Q: What does r2SCAN on r2SCAN+rVV10 geometries give for a surface Mo atom (bonded to 10 Mo, and to B of the adsorbate; level with the adsorbate-free surface's top heavy atom) beside the adsorbed product of the step B2H6 → H* + B2H5* (B2H6 dissociates at its B-H bond) on bare Mo(110) (coverage 0.89 per nm²) (remark: the product may have lower forms)?
A: The Bader charge of Mo (ground state) is 0.13 e and the Bader charge of Mo (with the core hole, counting its charge) is -0.34 e.